{"formula": "chromium tantalate", "sg": "C2/m, no. 12", "xc": "r²SCAN+U", "phonon mean free path at 50% cumulative lattice thermal conductivity at 300 K (BTE, r2SCAN+U) [nm]": 117.5, "four-phonon scattering fraction for heat-carrying modes at 300 K from the Boltzmann transport equation with r2SCAN+U [%]": 3.2}
{"formula": "U2Fe3Si", "sg": "P63/mmc", "xc": "r2SCAN", "total magnetic moment per atom [μB/atom]": 0.25}